{"formula": "hydroxylated (-111) surface of monoclinic HfO2 (2.3 terminal OH/nm², 2.3 bridging OH/nm², 2.3 H2O/nm²)", "case": "F atom (bonded to Hf of the surface) of reacted NF3 (split into FNO (with O from the slab, with no bond to the surface) and 2 × F (on Hf)), coverage 0.76 per nm²", "xc": "r2SCAN+rVV10", "remark": "other products may be lower", "d(F–Hf_surf) [Å]": 1.98, "vertical offset Δz from the highest non-H atom of the pre-adsorption surface [Å]": 0.0}